Simulation summary

We ran a mean-field microkinetic model on optB88-vdW//rev-vdW-DF2 (worse than guessing on published processes) on thermal ALD of Ni on Ni(111) from Ni(CH2CHCH2)2, then O2, then NH3 (doses: 10 Pa for 2 s then 100 Pa for 10 s then 100 Pa for 10 s, with 5 s purges) (remark: this model missed its lab check; the model has no sink for the precursor's carbon, so any that stays limits growth; no sign that the precursor is stable; saturation is unsure, as dense layers rebuild the surface) and found that its highest temperature of the ALD window, scanned from 50 to 400 °C is 225 °C.
When the gas-phase dissociative ionization e⁻ + CoCp(C2Me2) → CoCp + MeC≡CMe⁺ + 2 e⁻ (C2Me2: 2-butyne) is calculated with PBE0-D3(BJ)//ωB97X-D3(BJ) (remark: not checked against measurements; a ground state's spin is unsure), the 0 K thermochemical limit for the reaction is 11.21 eV.
We ran HSE06 on r2SCAN+rVV10 geometries on polar Pca2₁ Hf$_{0.5}$Zr$_{0.5}$O$_{2}$ containing Tb on 12.5% of cation sites together with compensating O-site vacancies on 3.12% of O sites (stress-free, one quasi-random Hf14Zr14Tb4O62 cell) (remark: not checked against measurements; 4f levels left out) and found that its calculated E$_{g}$ (counting any defect levels) is 5.29 eV.
When the (Sc$_{Si}$ + P$_{C}$) complex in 4H-silicon carbide (on the quasi-cubic site of C and the quasi-cubic site of Si, net spin 1 μB at charge +1 and 0 μB at charge 0) is calculated with DFT-HSE06 (remark: such energies were too low in their lab check), the vertical photoluminescence energy for electron capture at charge +1 is 2.43 eV and the E$_{abs}$ for hole photoemission to the valence band from q = +1 (vertical) is 0.71 eV.
We ran HSE06 on r2SCAN geometries on an In atom (with a share of the trapped electrons; neighbours O at 2.19, 2.26, 2.28, 2.33 and 2.39 Å; nearest metal Zn at 2.76 Å; 1.8 Å from the defect) at an O vacancy (charge 0; the missing O was bonded to 1 In and 2 Zn; nearest metals Zn at 1.8 Å, In at 1.8 Å, Zn at 1.8 Å, In at 3.4 Å and In at 3.4 Å) in amorphous mixed oxide of indium, gallium and zinc in the atomic proportions 1:3:2 (remark: such values missed their lab check, which had only other elements; a learned potential made the glass; the sign means little, as η is near 1) and found that its ¹¹⁵In quadrupole coupling C_Q (eQV_zz/h) is -223 MHz and its asymmetry parameter η of the electric field gradient tensor is 0.96.
When zb-Al$_{0.67}$Sc$_{0.33}$N:Zn,Si with Zn on 8.33% and Si on 8.33% of cation sites (stress-free, one quasi-random Al24Sc16Si4Zn4N48 cell) is calculated with HSE06 on r2SCAN+rVV10 geometries (remark: not checked against measurements), the valence band offset relative to the wurtzite phase (anion-aligned) is 0.09 eV and the conduction band minimum relative to that of the wurtzite phase, anion-aligned is -0.50 eV.
We ran DFT-r2SCAN on (11$\bar{2}$0) cleavage of Al$_{3}$Pd$_{2}$ in P$\bar{3}$m1 (D513 structure) (remark: this method missed its lab check; leaves out plastic flow and lattice trapping) and found that its Griffith K_Ic for the least tough crack-front direction is 0.78 MPa m^0.5 and its Griffith fracture toughness K_Ic (max. over crack front orientations) is 0.80 MPa m^0.5.
When the point defect Ga$_{P}$ in GaP (gallium(III) phosphide) (net spin 2 μB at charge 0 and 1 μB at charge -1) is calculated with DFT-HSE06 (remark: the spin is unsure; such values missed their lab check), the relaxation energy in charge state 0, from the equilibrium geometry of charge state -1 is 0.26 eV, the mean number of phonons emitted (Huang–Rhys factor) on relaxing in charge state 0 from the charge -1 geometry is 13, the effective phonon energy ħΩ in charge state 0, along the 0/-1 configuration coordinate is 19 meV, the relaxation energy in charge state -1, from the equilibrium geometry of charge state 0 is 0.29 eV, the mean number of phonons emitted (Huang–Rhys factor) on relaxing in charge state -1 from the charge 0 geometry is 13 and the effective phonon energy ħΩ in charge state -1, along the 0/-1 configuration coordinate is 22 meV.